r2SCAN+rVV10 predicts that AuCu5Sn6 [P-3m1] has a density of states within about 0.4 eV of the Fermi energy of 0.307 states/eV per atom. PET-OMat-S (machine-learned potential) gives tetragonal Cr2FeRuN [#123] (+2% biaxial strain in (110), no Poisson relaxation) an elastic strain energy of 12.35 meV atom⁻¹ and a mean biaxial stress (tension positive) of 8.625 GPa. PET-OMat-S+D3(BJ) (machine-learned potential) predicts that hexagonal NaFeN [#186] ((10-10)-plane biaxial strain: -1%) has an elastic strain energy of 0.804 meV atom⁻¹ and a mean biaxial stress (tension positive) of -1.169 GPa. DFT (PBEsol) predicts that tetragonal ZrNbO4 [#115] has a V/N of 10.7 Å³ per atom.